First-principles data

1. G-phase Al16Co7Zr6, [001] axis strained by +1%, remaining dimensions unchanged: EAM (force field) E(ε) − E(0) 0.557 meV atom⁻¹, σ (uniaxial, tension positive) 1.081 GPa
2. InGa3O6 in R3, -1% biaxial strain in the (0001) plane: DFT (PBEsol) E(ε) − E(0) 3.083 meV atom⁻¹, average in-plane stress (σxx + σyy)/2 (tensile > 0) -4.386 GPa
3. Sb2Se2Te in R3m, +2% biaxial strain in the (0001) plane: PET-MAD-S 1.6+D3(BJ) (machine-learned potential) E(ε) − E(0) 5.076 meV atom⁻¹, average in-plane stress (σxx + σyy)/2 (tensile > 0) 1.399 GPa
4. orthorhombic W3Ta in Ama2, +2.25% [001] uniaxial strain: PET-OMat-S (machine-learned potential) E(ε) − E(0) 6.265 meV atom⁻¹, σ (uniaxial, tension positive) 5.278 GPa